r2SCAN+U gives Li2FeV(PO4)2F2 in P-1 a distance to the next valence band of its spin of 0.26 eV.
r2SCAN gives Ba2Zn3In in Fmmm, orthorhombic a calculated band gap of 0.00 eV.
r2SCAN shifted to the HSE06 gap gives MgBe2As2 in P-3m1, trigonal a refractive index at long wavelengths of 3.05, an electronic permittivity of 9.32, a refractive index at 589 nm of 3.32, a birefringence at long wavelengths of 0.071, a birefringence at 589 nm of 0.092 and an onset of direct absorption at 1 per μm of 3.37 eV.
r2SCAN predicts that BaSrCa2 in Cmcm, orthorhombic has a formation energy of -0.01 eV per atom.